Simulation summary

When ordered Al$_{4.5}$In$_{1.5}$N (P$\bar{3}$m1, #164) is calculated with PET-MAD-S 1.6 (machine-learned potential), the minimum optical phonon frequency ω$_{min}$ at the Γ point (imaginary modes negative) is -163.0 cm⁻¹.
We ran DFT (r2SCAN) on La$_{5}$YAs$_{6}$ (C2/m, #12) and found that its lattice parameter along the a axis is 7.518 Å, its b is 13.02 Å, its unit cell dimension c is 7.517 Å, its crystal density is 5.903 g/cm³, its ⟨d$_{NN}$⟩ is 3.033 Å and its conventional unit-cell parameter β is 109.5 deg.
We ran WC on CrWCo$_{10}$ (Cm, #8) (remark: doubtful) and found that its computed band-gap energy is 0.00 eV.
When Hg$_{3}$ZnS$_{2}$Te$_{2}$ (P3m1, #156) (biaxial ε$_{∥}$ = -1.2%, (0001) plane) is calculated with DFT (r2SCAN), the out-of-plane strain normal to (0001) is 0.889 %.
When Ta$_{5}$Pd$_{2}$ (I4/mmm, #139) is calculated with MS1 (remark: doubtful: it includes the strain energy of another functional's geometry), the E$_{form}$ is -0.23 eV per atom.
When InAl$_{5}$P$_{2}$As$_{4}$ (P3m1, #156) (at 1 GPa) is calculated with DFT (LDA), the computed band-gap energy is 0.54 eV.
When CsNaOsO$_{4}$ (I$\bar{4}$, #82) (+1% uniaxial strain parallel to [001]) is calculated with DFT (r2SCAN), the energy relative to the unstrained structure is 0.080 meV atom⁻¹ and the axial stress under uniaxial loading (tensile positive) is 0.157 GPa.
When Ba$_{2}$HfTaO$_{6}$ (P4/mmm, #123) (biaxial ε$_{∥}$ = +1%, (110) plane) is calculated with DFT-PBEsol, the DOS within ~0.2 eV of E$_{F}$ is 0.232 states/eV per atom, the energy relative to the unstrained structure is 3.153 meV atom⁻¹ and the average in-plane normal stress (+ tensile, − compressive) is 3.830 GPa.
We ran DD-RSH-CAM on Ga$_{2}$BN$_{3}$ (Imm2, #44) (at 2.5 GPa) and found that its computed minimum vertical band gap is 4.684 eV.
We ran BEEF-vdW on TiFe$_{2}$Ga (P4/mmm, #123) and found that its computed band-gap energy is 0.00 eV.
When Hf2NbB6 (P6/mmm) is calculated with r²SCAN-L, the computed band-gap energy is 0.00 eV.
We ran DFT-PBEsol on Ba2CoZnO2S2 (P3m1) (+1.2% biaxial strain in the (0001) plane) and found that its magnetic moment per atom is 0.38 μB per atom.